{"compound": "gaseous AuI2⁻", "system": "singlet, anion of: gold diiodide", "method": "ωB97X-D3(BJ)", "gold–iodine distance (centre to ligand) [Å]": 2.559, "I–Au–I angle [°]": 180}
{"compound": "N_Se + V_Se (same atomic plane) in a free-standing 2H-MoSe2 ML", "method": "HSE06", "remark": "the defect holds the carrier little better than the perfect sheet does; such values missed their lab check", "trap level E_t − E_v (−/2−) [eV]": 2.33, "trap depth E_c − E_t (−/2−) [eV]": -0.35, "vacuum-aligned ε(-1/-2) [eV]": -3.40}
{"compound": "the reaction NHNH* → NHN* + H* on Ru(0001)", "method": "rev-vdW-DF2", "remark": "not checked against measurements", "reaction energy E_rxn, non-interacting separate adsorbates [eV]": -0.15}
{"compound": "amorphous SiO2 surface bearing 4.1 OH groups per nm²", "system": "reaction O-H* + Ru(tmm)(CO)3 → O-Ru(CO)3(tmm·H)* (Ru(tmm)(CO)3 = tricarbonyl(trimethylenemethane)ruthenium) at a full inhibitor layer of (3-aminopropyl)triethoxysilane (bound by APTES + H* → SiC7H18NO2* + C2H6O; 1.4 per nm²), 1.45 nm² cell, gas at 10 Pa", "method": "transition-state theory on optB88-vdW//r2SCAN+rVV10", "remark": "not checked against measurements; an unconfirmed saddle; one patch of a glass that a learned potential made; the slab has a lower form; with estimated vibrations", "log10 of the rate constant from the adsorbed state in s⁻¹ at 250 °C": -6.1}
{"compound": "Al(C2H5)F2 adsorbed on the Al/Co-terminated CoAl(110) surface", "method": "optB88-vdW//rev-vdW-DF2", "remark": "the same calculation in rev-vdW-DF2 missed its lab check", "energy of adsorption (negative = exothermic) [eV]": -1.85, "formation energy (reference phases: Al(s), CH4(g), HF(g), H2(g)) [eV]": -3.40}
{"compound": "gaseous GeCl3(NHiPr)", "method": "PBE0-D3(BJ)", "μ [D]": 2.91, "ε_HOMO [eV]": -7.70, "theoretical HOMO/LUMO gap, ΔE_H-L [eV]": 6.17, "ZPVE [kJ mol⁻¹]": 302.4, "standard entropy S° at 298 K [J/(mol K)]": 456, "ω of the strongest IR band (harmonic) [cm⁻¹]": 448}
{"compound": "a shorted capacitor of wurtzite AlN (0001) between Pd(111) electrodes", "system": "8 cation planes thick, fcc Pd strained to fit the film, abrupt single-domain model", "method": "LDA on r2SCAN+rVV10 geometries", "remark": "the same calculation in r2SCAN+rVV10 missed its lab check; includes any change in the interface's bonding", "change in electron Schottky barrier height on polarization reversal (P away from minus toward the electrode) [eV]": 0.38}
{"compound": "gas-phase EI fragmentation CHF2Br + e⁻ → [CHFBr]⁺ + F + 2e⁻", "method": "r2SCAN-D4//ωB97X-D3(BJ)", "thermochemical threshold at 0 K [eV]": 13.30}
{"compound": "the reaction TiF2* → TiF* + F* on Si-terminated C54-TiSi2(111)", "method": "RPBE//rev-vdW-DF2", "remark": "this method puts whole depositions too far uphill", "reaction energy E_rxn, non-interacting separate adsorbates [eV]": -0.03}
{"compound": "gaseous SBr2", "system": "name: sulfur dibromide", "method": "ωB97M-V//ωB97X-D3(BJ)", "S-centred 3p character of the orbital holding the additional electron in the structurally relaxed anion [%]": 51, "Br-centred 4p character of the orbital holding the additional electron in the structurally relaxed anion [%]": 44, "r_rms (added-electron orbital, anion at its optimized geometry) [Å]": 2.1}
{"compound": "Sc(CH3)Cp2 adsorbed on Al/Sc-terminated Al3Sc(111)", "method": "rev-vdW-DF2", "remark": "some starts fell apart, so it may be short-lived", "sum of net atomic Bader charges over the adsorbate [e]": -0.70, "adsorption-induced work function change at a coverage of one adsorbate per 2.03 nm² [eV]": -0.55, "wavenumber of the stiffest harmonic adsorbate mode [cm⁻¹]": 3139}
{"compound": "zinc-blende BP", "space_group": "F-43m", "system": "Fe on B's site", "method": "r2SCAN with HSE06 band edges", "remark": "this method missed its lab check", "highest stable charge state [e]": 1, "lowest stable net charge [e]": -1}
{"compound": "NH2/NH-terminated amorphous Si3N4 (4.3 NH2/nm², 4.3 NH/nm²)", "system": "band of the rock of NH2 bonded to Si (the higher in wavenumber of 2 such; one mode per cell), 1.2 nm² cell", "method": "rev-vdW-DF2", "remark": "such values missed their lab check in r2SCAN+rVV10; one small patch, and a learned potential made the glass", "harm. freq. [cm⁻¹]": 925}
{"compound": "clean IrO2(110) surface", "system": "etch step NF3(g) → F (on 1 Ir) + NF2 (on 1 Ir) (NF3 breaking its N-F bond), 1.20 nm² cell", "method": "RPBE//r2SCAN+rVV10", "remark": "not checked against measurements", "E_ads of the reactant prior to reaction (more negative = stronger binding) [eV]": -0.21}
{"compound": "gaseous Rh(CO)2(NO)", "system": "name: dicarbonyl(nitrosyl)rhodium", "method": "ωB97M-V//ωB97X-D3(BJ)", "remark": "not checked against measurements; unsure, as CCSD(T) disagrees", "adiabatic IP [eV]": 7.91}
{"compound": "aqueous cleavage of the Si-O bond of Si(CH2SiH3)(OH)2-OSiH3 (a cluster model of a low-k film or a silane's monolayer) by HF", "system": "3 further explicit waters, etchant at 1 mol/L, associative path", "method": "ωB97M-V/C-PCM//B3LYP-D4", "remark": "this method missed its lab check; the change with temperature is unreliable", "decadic logarithm of the Eyring–Polanyi rate per bond in s⁻¹ at 80 °C with etchant at 1 mol dm⁻³": 0.3}
{"compound": "clean TiN(100) surface", "system": "MoO2Cl2 adsorbed on a full inhibitor layer of butyltrihydroxysilane (bound by Si(nBu)(OH)3 → SiC4H11O3* + ½ H2; 5.6 per nm²), less one molecule per cell,, 1.78 nm² cell", "method": "transition-state theory on rev-vdW-DF2//r2SCAN+rVV10", "remark": "not checked against measurements; it binds more strongly between the inhibitors; with estimated vibrations", "lg(k_des/s⁻¹), molecular desorption, T = 250 °C": 12.4}
{"compound": "one added water molecule (whole or as two hydroxyls) in amorphous InGaZnO4 of low density (4.75 g/cm³)", "system": "at a site beside a void where it rests at charge 0 as two hydroxyls, with O bonded to In at 2.08 Å, In at 2.10 Å, and O bonded to In at 2.03 Å", "method": "r²SCAN", "remark": "a learned potential made the glass; not checked against measurements, and a related check on crystals missed; one site in one model", "energy difference ΔE (two hydroxyls minus intact molecule) [eV]": -0.39}
{"compound": "Si(100)-(2×1), with one Cl on each dimer atom", "system": "etch step (*Si)2(*SiCl)Si• + FNO(g) → (*Si)2(*SiCl)SiF + NO(g) (the dangling bond taking F from FNO), 1.18 nm² cell", "method": "RPBE//r2SCAN+rVV10", "remark": "not checked against measurements", "reaction energy ΔE_r (free reactants → free products) [eV]": -2.45, "energy of the adsorbed products relative to the separated reactants [eV]": -2.39, "energy required to desorb the volatile reaction product [eV]": -0.06}
{"compound": "inward N diffusion at W(110)", "system": "the most weakly bound atom of an adsorbed layer of 5.3 N atoms/nm² (3 per cell), with the others left on the surface, from its most stable site up to 2.15 Å deep to that 2.15 to 4.3 Å deep", "method": "BEEF-vdW + harmonic transition-state theory on rescaled rev-vdW-DF2 geometries and vibrations", "remark": "not checked against measurements", "log10 k (k in s⁻¹) at 200 °C": -9.4, "log10 k (k in s⁻¹) at 300 °C": -5.5, "log10 k (k in s⁻¹) at 400 °C": -2.8}
{"compound": "amorphous indium zinc oxide with an atomic In:Zn ratio of 1:1", "system": "O atom (bonded to 2 In and 2 Zn; 3.11 Å from the defect) at an O vacancy holding one H (charge +1; as H on metal; the missing O was bonded to 3 In and 1 Zn; nearest metals Zn at 1.9 Å, In at 2.2 Å, In at 2.6 Å, In at 2.7 Å and Zn at 2.7 Å)", "method": "r²SCAN", "remark": "not checked against measurements; a learned potential made the glass; without the cell's charged background, about 0.2 eV higher per unit of positive charge; with the core hole its sign may differ", "initial-state O 1s core-level shift (CLS) from the mean O binding energy in the defect-free film [eV]": 0.18, "initial-state O 1s core-level binding energy shift relative to the same atom in the defect-free structure [eV]": 0.22}
{"compound": "orthorhombic palladium monogermanide", "system": "r2SCAN structure, axes b < a < c", "method": "HSE06 + Boltzmann transport with a constant mean free path", "remark": "the same calculation in r2SCAN missed its lab check", "n_H(295 K) from the magnitude of the mean Hall coefficient [×10²² cm⁻³]": 4.92, "Hall mobility per nm of mean free path at 295 K [cm² V⁻¹ s⁻¹]": 0.846}
{"compound": "amorphous indium gallium zinc oxide with an atomic ratio of In:Ga:Zn = 5:1:3", "system": "O atom (neighbours Zn at 2.00 Å (which has 4 O), In at 2.17 Å (6 O), In at 2.17 Å (5 O), In at 2.20 Å (5 O); 2.75 Å from the defect) at an O vacancy (charge +2; the missing O was bonded to 3 In and 1 Zn; nearest metals In at 2.3 Å, In at 2.3 Å, Zn at 2.6 Å, In at 2.6 Å and In at 3.7 Å)", "method": "HSE06 on r2SCAN geometries", "remark": "such values missed their lab check; a learned potential made the glass", "C_Q (e²qQ/h) of ¹⁷O [MHz]": -1.91, "η_Q": 0.48}
{"compound": "rutile TiO2", "space_group": "P42/mnm", "system": "Cu on Ti's site, charge +2, spin 5/2, about C1 symmetry, nucleus: O with 2 Ti at 1.90 Å and 1 Cu at 1.95 Å, 1.95 Å from the atom with the most spin", "method": "HSE06", "remark": "a lower, rearranged state exists", "oxygen-17 hyperfine interaction tensor eigenvalue closest to zero [MHz]": -5.75, "intermediate-magnitude principal value of the ¹⁷O hyperfine tensor [MHz]": -6.21, "principal component of A(¹⁷O) with the largest absolute value [MHz]": -20.5, "core contribution to the ¹⁷O Fermi contact term [MHz]": 4.11}
{"compound": "CuAu-I Ga₀.₅Al₀.₅As", "system": "Bi incorporated on the Al sublattice, chemically ordered alloy", "method": "r2SCAN with HSE06 band edges", "remark": "such peaks were too low in GaN", "PL band maximum ħω_max for radiative capture of a VBM hole in charge state 0 [eV]": 0.82}
{"compound": "gas-phase reaction Ru(EtCp)(dmpd) + HF → Ru(dmpd)F + EtCpH", "system": "dmpd: 2,4-dimethylpentadienyl", "method": "ωB97M(2)//PBE0-D3(BJ)", "remark": "not checked against measurements; the saddle lies below the separated products; the barrier from the reactants' complex may be much higher", "one-step activation enthalpy at 298 K relative to the separated reactants [kJ mol⁻¹]": 148.9}
{"compound": "tetragonal (P42/nmc) Hf0.5Zr0.5O2 with Ca on 6.25% of the cation sites and compensating vacancies on 3.12% of the O sites", "system": "clamped to the polar phase's (111) plane at 0% biaxial strain, in its own lowest orientation, one quasi-random Hf15Zr15Ca2O62 cell", "method": "GGA-PBEsol", "remark": "the same calculation in r2SCAN+rVV10 missed its lab check; the tetragonal cell is distorted, and is tetragonal only on average", "mean static dielectric constant at fixed strain": 37.2, "out-of-plane static dielectric constant (constant strain, fourfold axis ~55° from the surface normal)": 31.9, "smallest principal component of the clamped static dielectric tensor": 28.4, "ε_2^S (static, ε_1^S ≤ ε_2^S ≤ ε_3^S, principal values)": 33.1, "largest principal static dielectric constant at fixed strain": 50.2}
{"compound": "Al5Mo", "space_group": "R-3c", "method": "GGA-PBEsol", "remark": "not checked against measurements", "resistivity–mean free path product for transport along a, constant-λ approximation [×10⁻¹⁶ Ω m²]": 22.5, "ρλ along the c axis at constant λ [×10⁻¹⁶ Ω m²]": 19.6, "directionally averaged resistivity–mean free path product, constant-λ approximation [×10⁻¹⁶ Ω m²]": 21.4}
{"compound": "substrate-free cubic CeO2 film (Fm-3m fluorite phase, (111) orientation, 3 cation layers)", "system": "bare", "method": "LDA on r2SCAN+rVV10 geometries", "remark": "not checked against measurements", "E_surf (mean of both faces) [J m-2]": 1.02, "energy relative to the bulk cubic (fluorite, Fm-3m) phase [meV per cation]": 541.8, "absolute vacuum-level difference between the two surfaces [eV]": 0.00}
{"compound": "gaseous Al(OH2)", "system": "name: aquaaluminium", "method": "PBE0-D3(BJ)//ωB97X-D3(BJ)", "remark": "not checked against measurements; a structure keeps a stray imaginary mode; the neutral has a lower form", "vertical IE [eV]": 5.21, "adiabatic IP [eV]": 5.19, "adiabatic electron affinity EA_ad (anion undergoes rearrangement) [eV]": 2.66}
{"compound": "gallium monophosphide", "system": "N_P defect, neutral, 1e20 defects/cm³", "method": "r2SCAN + T-matrix and Boltzmann transport", "remark": "this method missed its lab check", "⟨τ_ph-def⁻¹⟩ at 0.5 THz (mass difference only) [ns⁻¹]": 0.00053, "⟨τ_ph-def⁻¹⟩ at 1 THz (mass difference only) [ns⁻¹]": 0.0089, "⟨τ_ph-def⁻¹⟩ at 1.5 THz (mass difference only) [ns⁻¹]": 0.050, "⟨τ_ph-def⁻¹⟩ at 2 THz (mass difference only) [ns⁻¹]": 0.19, "⟨τ_ph-def⁻¹⟩ at 3 THz (mass difference only) [ns⁻¹]": 1.8}
{"compound": "interstitial H in amorphous In-Zn oxide (In:Zn = 5:1)", "system": "mean over sites, Fermi level at the conduction band minimum, against ½H2", "method": "HSE06", "remark": "a learned potential made the glass; not checked against measurements", "formation energy of the defect in the +1 charge state [eV]": -1.30, "E_f (q = -1, hydride only at q = -1) [eV]": 1.52}